Computed values

| Compound | Symmetry | Method | Mean atomic volume [Å³ per atom] |
|---|---|---|---|
| Y2ScGaN | No. 123 | DFT-r2SCAN | 19.8 |
| GeCl3 | R-3 | PET-OMAD-S+D3(BJ) (machine-learned potential) | 28.3 |